DFT results

[HSE06 hybrid DFT] ScB3O6 (space group Ibam): net spin moment = 0.00 μB/atom
[r²SCAN+rVV10] LiLuW2O8 (space group P2/c, no. 13): net spin moment = 0.00 μB/atom
[r2SCAN meta-GGA] RbCr3S5 (space group C2/m, no. 12) (remark: the magnetic order is undecided): net spin moment = 0.00 μB/atom
[HSE06 hybrid DFT] LaAuO3 (space group C2/m, no. 12): net spin moment = 0.00 μB/atom